We ran TASK on H interstitial near the interface of noncrystalline SiO2 on noncrystalline InGaZnO4 (model 2) (on the a-SiO2 side, 0.9 Å from interface 2, bonds: 1 O at charge +1, 1 Zn at charge -1) (remark: one site in one model; shallow levels aren't counted; its depth differs with its charge) and found that its stable charge state q at E_F = E_V (amorphous InGaZnO4) is 1 e and its stable charge state at the CBM of amorphous InGaZnO4 is -1 e.